{"compound": "pristine (100) surface of TiC", "system": "reaction BuSH → C4H9S* + H* (by C-H scission; BuSH = butanethiol), lateral cell area: 1.21 nm²", "method": "r2SCAN+rVV10", "remark": "this method missed its lab check on barriers", "energy barrier with respect to the adsorbed state [eV]": 1.19, "saddle-point energy relative to the isolated reactants [eV]": 0.17}
{"compound": "rutile TiO2", "space_group": "P42/mnm", "system": "interstitial Al", "method": "r2SCAN with HSE06 band edges + a polaron self-interaction correction", "remark": "a lower state may be missing; such peaks were too low in GaN", "PL peak position for radiative hole capture by the +2 charge state [eV]": 2.51}
{"compound": "β-silicon nitride", "space_group": "#176", "system": "H-B pair (H_i–B_Si), total magnetic moment 0 μB for q = 0 and 1 μB for q = -1, metastable configuration at q = 0", "method": "HISS", "remark": "a lower electronic state was found; one charge is never the lowest (negative U); such values missed their lab check", "reorganization energy in charge state 0, from the optimized geometry of charge state -1 [eV]": 5.26}
{"compound": "bare TiN(100) substrate compared with an amorphous Si3N4 substrate exposing 4.3 NH2 and 4.3 NH sites per nm²", "system": "initial uptake of (1-ethyl-1,4-cyclohexadiene)(ethylbenzene)ruthenium after the inhibitor trimethoxy(propyl)silane (100 Pa; a layer with a one-molecule gap in each cell wherever it stays), precursor pressure at the surface 10 Pa", "method": "transition-state theory on optB88-vdW//r2SCAN+rVV10 (no better than guessing on published processes)", "remark": "r2SCAN+rVV10 missed its lab check on sticking probabilities; first steps on ideal surfaces, not a film's selectivity; one patch of a glass that a learned potential made; the limits are for a further step that takes 1 s or no time; the slab has a lower form; this approach missed its lab check on selectivity", "lower bound on log10 of the TiN(100):Si3N4 uptake-rate ratio at 150 °C": 8.1, "lower bound on log10 of the TiN(100):Si3N4 uptake-rate ratio at 250 °C": 5.0, "lower bound on log10 of the TiN(100):Si3N4 uptake-rate ratio at 350 °C": 4.4, "upper limit of lg(R_TiN(100)/R_Si3N4) at T = 150 °C": 14.7, "upper limit of lg(R_TiN(100)/R_Si3N4) at T = 250 °C": 8.8, "upper limit of lg(R_TiN(100)/R_Si3N4) at T = 350 °C": 6.5}
{"compound": "bare amorphous InGaZnO4", "system": "surface O atom (bonded to Ga and In, and to Ga of the adsorbate; 0.3 Å below the adsorbate-free surface's top heavy atom) beside intact adsorbed GaCl3, coverage 0.86 per nm²", "method": "r2SCAN+rVV10", "remark": "one small patch, and a learned potential made the glass; partly dissociated, with a bond stretched by over 18%", "internuclear distance of the oxygen-gallium bond [Å]": 1.82, "internuclear distance of the oxygen-indium bond [Å]": 2.08, "interatomic distance of the O-Ga bond (substrate to adsorbate) [Å]": 1.91}
{"compound": "amorphous SiO2 with 4.1 F per nm²", "system": "etch step (*O)2SiF2 + HCl(g) → (*O)SiClF2 + *OH (HCl breaking the Si-O back bond), at the Si that starts bonded to F at 1.56, F at 1.58, O at 1.60 and O at 1.61 Å, whose 1.61 Å bond breaks, 1.45 nm² cell", "method": "r2SCAN+rVV10", "remark": "one edge is a state of the slab's back; one patch of a glass that a learned potential made; one site of one small amorphous model; the surface is metastable, as it has a lower form", "calculated Eg of the thin slab before reaction, surface states included [eV]": 6.49, "calculated transition-state bandgap of the thin slab with surface states [eV]": 5.77, "calculated thin-slab energy gap with the products still on the surface, taking surface states into account [eV]": 6.49}
{"compound": "Si-O bond breaking by H3PO4(aq) in SiO2 modeled as a Si(OSiH3)2F-OSiH3 cluster", "system": "3 additional explicit water molecules, 1 M etchant, associative mechanism", "method": "PBE0-D3(BJ)/SMD//B3LYP-D4", "remark": "this method missed its lab check", "ΔG‡ at 25 °C (maximum rise in G from the reactants or any prior minimum) [kJ/mol]": 57.8, "base-10 logarithm of the per-bond Eyring rate in s⁻¹ at 25 °C and an etchant concentration of 1 mol L⁻¹": 2.7}
{"compound": "C", "space_group": "Fd-3m", "system": "in shear on (110) along [1-10], other stresses relaxed", "method": "r2SCAN", "linear-elastic shear modulus [GPa]": 498}
{"compound": "amorphous 3:1:2 indium-gallium-zinc oxide", "system": "Zn atom (neighbours O at 1.87, 1.91, 2.07 and 2.23 Å; H at 1.96 Å; nearest metal Zn at 2.88 Å; 1.96 Å from the defect) at an O vacancy holding two H (charge +1; as two H on metals; the missing O was bonded to 2 In, 1 Ga and 1 Zn; nearest metals In at 2.1 Å, In at 2.1 Å, Ga at 2.3 Å, Zn at 2.8 Å and Ga at 3.3 Å)", "method": "HSE06 on r2SCAN geometries", "remark": "a learned potential made the glass; this form is never the stable one in HSE06", "integrated s spin density within the atom's PAW sphere [electrons]": -0.011, "on-site p spin magnetisation within the PAW radius [electrons]": -0.003, "on-site d spin population (PAW sphere) [electrons]": 0.044}
{"compound": "F on O's site in amorphous Ga-Zn oxide (Ga:Zn = 1:5)", "system": "at an O site originally bonded to Ga at 1.82 Å, Zn at 1.96 Å, Zn at 2.02 Å, Zn at 2.38 Å", "method": "HSE06", "remark": "a learned potential made the glass; not checked against measurements; one site in one model", "Ec − ε(+1/-1) [eV]": -0.25}
{"compound": "MgO", "space_group": "Fm-3m", "system": "in shear on (001) along [110], other stresses relaxed", "method": "r2SCAN", "remark": "not checked against measurements", "engineering shear strain γ at the ideal shear strength [%]": 24.5}
{"compound": "boron nitride (BN)", "space_group": "#216", "system": "interstitial Zn, most stable configuration on the diffusion path", "method": "PBEsol", "remark": "a rival form or path lies close; not checked against measurements", "lowest principal value of the elastic dipole tensor for q = +2, EF = E_VBM (positive = expansive) [eV]": 30.1, "intermediate principal value of the elastic dipole tensor (positive = expansive) for charge state +2, Fermi level at the VBM [eV]": 40.7, "most positive principal value of the elastic dipole tensor for charge state +2, Fermi level pinned at the VBM (positive for an expansive defect) [eV]": 42.5}
{"compound": "4H-silicon carbide", "space_group": "#186", "system": "Mg-on-Si substitution, 4H polytype, charge +1, spin 3/2, on the quasi-cubic site of Si, about C3v symmetry, nucleus: C with 4 Si at 1.88 to 1.90 Å, 2.91 Å from the atom with the most spin, mean of 6 alike", "method": "DD-PBE0 on HSE06 geometries", "isotropic ¹³C hyperfine coupling constant [MHz]": 3.06, "anisotropic ¹³C HFC A_aniso (A∥ = A_iso + 2A_aniso) [MHz]": 2.36, "atomic spin population (Voronoi partitioning) [electrons]": 0.067}
{"compound": "Zn segregated at the Σ5 (310)[001] symmetric tilt grain boundary in fcc Cu", "system": "area per solute atom of 0.81 nm²", "method": "r2SCAN", "remark": "not checked against measurements", "surface binding energy of the solute relative to a substitutional site in bulk Cu, negative for binding, at the most stable site on either fracture surface [eV]": -0.34}
{"compound": "single O vacancy in a freestanding BiOCl monolayer", "method": "dielectric-dependent range-separated hybrid r2SCAN", "remark": "one charge is never the lowest in HSE06 (negative U); such values missed their lab check", "ε(+2/+1) − Ev [eV]": 3.16, "Ec − ε(+2/+1) [eV]": 1.77, "ε(+2/+1) − E_vac [eV]": -5.65, "ε(+1/0) − Ev [eV]": 2.87, "Ec − ε(+1/0) [eV]": 2.06, "ε(+1/0) − E_vac [eV]": -5.93}
{"compound": "diamond cubic silicon", "space_group": "#227", "system": "F-Zn pair (F_i–Zn_Si), charge 0, spin 1/2, about Cs symmetry, nucleus: F with 1 Si at 1.65 Å and 1 Zn at 2.07 Å, part of the defect, 2.89 Å from the atom with the most spin", "method": "PBEsol on HSE06 geometries", "atomic spin population (Voronoi partitioning) [electrons]": 0.013}
{"compound": "surface dissociation step CH3CH(CH3)NCHCHNH* + * → CH3CH(CH3)NCHCHN* + H* on Ni/Si-terminated NiSi(111)", "method": "harmonic transition-state theory on RPBE//rev-vdW-DF2", "log₁₀(k_−1/s⁻¹), reverse step, per site with θ = 1 for each reacting adsorbate, T = 300 °C": 3.5, "log10 of the reactive sticking coefficient at 300 °C": 0.0}
{"compound": "non-crystalline SiOCN with 11 atom % H (represented by Si40O40N18C10H14)", "system": "one HF molecule, at one cell's bottleneck, in a ring of 12 Si, 1 C, 5 N and 6 O atoms, centred 2.33 Å from the nearest atom of the undisturbed glass, closest contact H to H 1.78 Å", "method": "transition-state theory on r2SCAN+rVV10", "remark": "not checked against measurements; the glass is a bond-switching model; for the intact gas, which may also react with the glass; one of the path's saddles is unconfirmed, so the barrier may be too low; uncertain by an order of magnitude or more; a real film may be far more permeable", "decadic logarithm of the gas permeability coefficient in mol·m⁻¹·s⁻¹·Pa⁻¹ for that cell at infinite dilution and 200 °C": -11.7, "decadic logarithm of the gas permeability coefficient in mol·m⁻¹·s⁻¹·Pa⁻¹ for that cell at infinite dilution and 400 °C": -12.2}
{"compound": "antiparallel-stacked HfS2 bilayer (interlayer sliding, AbC AcB → AbC BaC)", "system": "site order: bottom to top, uppercase = anion", "method": "rev-vdW-DF2", "remark": "not checked against measurements; sensitive to the choice of valence shells", "Frenkel-Kontorova shear soliton energy [eV/nm]": 0.659, "γDW (tensile, Frenkel-Kontorova) [eV/nm]": 1.024, "Frenkel–Kontorova width of a tensile-type domain wall [nm]": 7.42}
{"compound": "gas-phase reaction HfCl3(OEt) → HfCl3(OH) + C2H4", "method": "ωB97M(2)//PBE0-D3(BJ)", "remark": "not checked against measurements", "reaction enthalpy at 298 K [kJ/mol]": 75.4}
{"compound": "gas-phase dissociative ionization e⁻ + GaH(OtBu) → GaH⁺ + OtBu + 2 e⁻", "method": "CCSD(T)//ωB97X-D3(BJ)", "remark": "not checked against measurements", "thermodynamic threshold (T = 0 K) [eV]": 10.97}
{"compound": "zinc selenide (ZnSe)", "space_group": "#216", "system": "positive Frank partial dislocation, b = 1/3⟨111⟩, ξ = ⟨110⟩, SF plane (111), best core geometry from the search, dipole configuration under periodic boundary conditions, core spacing 20 Å", "method": "r2SCAN", "remark": "not checked against measurements", "length of the most compressed Zn-Se bond, Se core [Å]": 2.39, "longest Zn–Se bond length in the Se dislocation core [Å]": 2.94, "minimum Se-Se bond length at the Se core [Å]": 2.42, "max. Se-Se bond length, Se core [Å]": 2.43}
{"compound": "baddeleyite-type hafnia", "system": "Bi-on-Hf substitution", "method": "HSE06", "remark": "spin-orbit coupling matters here, and is left out; the host's gap may be too narrow; this method missed its lab check", "ε(+1/-1) − Ev [eV]": 2.03, "Ec − ε(+1/-1) [eV]": 3.66}
{"compound": "amorphous 2:1:3 indium-gallium-zinc oxide", "system": "O atom (bonded to 2 In and 1 Ga; to 1 In, 1 Ga and 1 Zn without the defect; 1.53 Å from the defect) at interstitial H (charge -1; as a hydroxyl; nearest metals Zn at 2.4 Å, Ga at 2.5 Å, In at 2.7 Å, In at 2.7 Å and In at 2.7 Å)", "method": "r2SCAN", "remark": "not checked against measurements; a learned potential made the glass; metals trap two of the electrons, and in HSE06 such forms are almost never as stable as charge +1; includes a lasting rearrangement of the glass; without the cell's charged background, about 0.2 eV higher per unit of positive charge; with the core hole its sign may differ", "O 1s binding energy shift without final-state effects, relative to the O average in the defect-free film [eV]": -0.58, "O 1s binding energy shift without final-state effects, relative to the same atom in the absence of the defect [eV]": -0.74}
{"compound": "interstitial O in amorphous In-Ga oxide (In:Ga = 3:1)", "system": "at a site where it rests at charge 0 as a peroxide ion, with O bonded to Ga at 1.90 Å, In at 2.24 Å, In at 2.45 Å, and O bonded to In at 2.18 Å, In at 2.28 Å, Fermi level at the conduction band minimum, against ½O2", "method": "HISS", "remark": "a learned potential made the glass; not checked against measurements, and a related check on crystals missed; a single hole may be bound too weakly; one site in one model", "formation energy of the defect in the -1 charge state [eV]": 0.51}
{"compound": "reaction H2* → 2 H* on Ru(0001) precovered with 1.9 dmbd per nm²", "system": "1.59 nm² cell, dmbd: 2,3-dimethylbutadiene", "method": "harmonic transition-state theory on rev-vdW-DF2", "remark": "this method missed its lab check on clean surfaces' barriers", "log₁₀(k_−1/s⁻¹), reverse step, per site with θ = 1 for each reacting adsorbate, T = 300 °C": 6.7, "log₁₀ of the reaction probability per gas-surface collision at 300 °C, without blocking by the layer": 0.0}
{"compound": "amorphous In-Ga-Zn oxide (In:Ga:Zn = 1:3:2)", "system": "O atom (neighbours Ga at 1.86 Å (which has 5 O), Ga at 1.89 Å (4 O), Zn at 2.02 Å (4 O); 2.46 Å from the defect) at interstitial H (charge 0; as H on metal; nearest metals Zn at 1.8 Å, Ga at 2.4 Å, Ga at 2.6 Å, Ga at 3.1 Å and Ga at 3.3 Å)", "method": "HSE06 on r2SCAN geometries", "remark": "a learned potential made the glass; this form is never the stable one in HSE06", "¹⁷O isotropic hyperfine coupling constant [MHz]": -31.1, "principal ¹⁷O HFCC (smallest in magnitude) [MHz]": -21.8, "intermediate-magnitude principal component of the oxygen-17 hyperfine interaction [MHz]": -21.9, "¹⁷O hyperfine tensor eigenvalue of greatest magnitude [MHz]": -49.5}
{"compound": "SiO2 (amorphous, Si:OH = 6:1, model formula Si36O75H6)", "system": "one NH3 molecule, bottleneck geometry for a single cell: centre to nearest atom of the empty glass 2.37 Å, ring composition 10 Si and 10 O, shortest guest–glass separation H···O 1.88 Å", "method": "r2SCAN+rVV10", "remark": "the glass is a bond-switching model; a lower path may be missing", "distance covered in the barrier-crossing hop [Å]": 3.8, "largest net atomic displacement in the glass network on barrier crossing [Å]": 0.2, "single-hop migration barrier from the shallower site (coarser settings) [eV]": 0.39, "single-hop migration barrier from the deeper site (coarser settings) [eV]": 0.67}
{"compound": "zinc-blende gallium arsenide", "system": "interstitial W, neutral charge state", "method": "r2SCAN + T-matrix and Boltzmann transport", "remark": "this method missed its lab check", "defect density required to reduce the lattice thermal conductivity by 10% at 300 K [cm⁻³]": 4e+18, "defect density required to reduce the lattice thermal conductivity by 50% at 300 K [cm⁻³]": 6e+19}
{"compound": "P21/c HfO2 with 3.12% of the cations replaced by Sr, charge-balanced by O vacancies at 1.56% site concentration", "system": "εxx = εyy = -2% referred to the polar phase's (111) plane, this phase's own lowest-energy orientation, one SQS realization, Hf31SrO63", "method": "HSE06 on r2SCAN+rVV10 geometries", "remark": "not checked against measurements; the monoclinic phase is strongly distorted", "calculated VBM–CBM gap (counting any defect levels) [eV]": 5.64}
{"compound": "germanium (Ge)", "space_group": "#227", "system": "knocked-on germanium atom, 144-atom simulation box at 0 K, 4 bonded Ge neighbours, knock-on along [-1 -0.48 0.9] at 16° to the direction towards one of them, Ge atom 2.4 Å forward along the recoil axis and 0.7 Å off it", "method": "r2SCAN molecular dynamics", "remark": "not checked against measurements; from the kinematics of one head-on collision with a free atom", "E_min of Xe ions to transfer Ed (any surviving defect) [eV]": 13.6, "electron beam energy threshold for any lasting displacement damage [keV]": 316}
{"compound": "gaseous BeI⁻", "system": "singlet, anion of: beryllium monoiodide", "method": "ωB97X-D3(BJ)", "q_Hirshfeld(Be) [e]": -0.48, "q_Hirshfeld(I) [e]": -0.52}